Simulation summary

GGA-PBEsol predicts that an IrCo2Pt(11-20) slab in R-3m (5.3 Å thick layer) has a workfunction of 4.98 eV.